SrRh2Zn2 (I4/mmm), neutral antisite Zn on the Rh sublattice (4-fold site), 30-site supercell by DFT-HSE06 (remark: doubtful: the average over energy may be far from the value at the Fermi level itself, and can even change the other way) => density of states within about 0.4 eV of the Fermi energy 0.330 states/eV per atom
MgScPtAu (F-43m), substitutional Cd on the Au site, substitution level 1/16 by DFT-r2SCAN => lattice constant a 6.549 Å, doped-site bond distance d_avg, averaged over the 8 nearest neighbours 2.890 Å, relative change in volume per atom 0.305 %